Simulation summary

Task: estimate the HSE06 result for LaTeF (space group P6₃/mmc, #194).
Answer: calculated band gap 1.66 eV

Q: What does HSE06 give for Sn₂CAs₄ (space group Aea2, #41) (remark: doubtful)?
A: The calculated band gap is 0.35 eV.

Task: estimate the N12-SX result for ordered Mg₀.₂Cd₀.₈Se (space group I4̄m2, #119) (on the lattice of MgCd4S5).
Answer: calculated band gap 2.26 eV

Q: What does GW (G0W0 from r²SCAN) give for Rb₂AuH₅ (space group I4mm, #107)?
A: The calculated band gap is 3.77 eV.